Simulation summary

Experiment gives the (110) surface of GaAs (F-43m) an ionisation energy of 5.4 eV (single crystal, (110) face, cleaved surface, photoelectric yield spectra). PBE+D3(BJ) gives a (1 1 0)-oriented surface of GaAs (film 16.1 angstroms in thickness) a VBM depth below vacuum of 4.87 eV.

vdW-DF2 predicts that a (1 0 1)-oriented surface of Ni2B (space group I4/mcm, #140) (film 6.4 angstroms in thickness) has a DOS within ~0.2 eV of EF of 0.644 states/eV per atom.

GGA-PBEsol gives the (10-11) surface of ReFe3 (space group P63/mmc) (8.8 Å film) (remark: doubtful) an average nearest-neighbour interatomic distance of 2.378 angstrom, a height difference between the highest and lowest nuclei in the film of 8.023 angstrom and a shortest nearest-neighbor distance of 2.292 angstrom.

r²SCAN predicts that a (0 0 1)-oriented surface of rock-salt NbC (film 13.3 angstroms in thickness) has a DOS within ~0.2 eV of EF of 0.314 states/eV per atom.

PBE+D3(BJ) predicts that a (1 0 0)-oriented surface of In2Ga3P5 (space group Imm2, #44) (film 6.0 angstroms in thickness) has a CBM depth below vacuum of 4.68 eV.

GGA-PBEsol predicts that P_i[0] in GaBPAs (space group R3m, #160) (28 atoms/cell) has a maximum displacement of a host atom from its unrelaxed position of 0.832 angstrom.

LDA predicts that CdHgI4 (space group P-4m2, #115) has a calculated largest gap near EF of 1.340 eV and a calculated electronic gap between occupied and empty levels of 1.340 eV.

MACE-MPA-0 (machine-learned potential) predicts that IrPtO4 (space group Cmmm, #65) has a volume of 11.2 Å³ per atom.

GGA-PBE predicts that a sheet of W4Te3S5 has a DOS within ~0.4 eV of EF of 0.235 states/eV per atom and a mixing enthalpy ΔH_mix with respect to WTe2 and WS2 in the same 2D structure of -30.84 meV/atom.

MACE-MPA-0 (machine-learned potential) predicts that Mo_W (site 2 of 2) in TaW3Si8 (space group P4/mmm, #123) (1/6 substitution) has a substitution energy of -0.29 eV.

HSE06@PBE gives a (11-20)-oriented surface of InAlSe3 (space group R3c, #161) (film 10.0 angstroms in thickness) a VBM depth below vacuum of 6.34 eV.

EAM (force field) predicts that CoPdNi (space group I4mm, #107) has a C44 of 86.25 GPa, a VRH Poisson's ratio of 0.347, a vL (polycrystal) of 4.900 km/s, an isotropic aggregate VS of 2.371 km/s and a Debye characteristic temperature from elastic data of 342.1 K.